DFT results

[mBEEF] CuZrF6 (copper(II) hexafluorozirconate) in No. 12: net magnetization = 0.12 Bohr magnetons per atom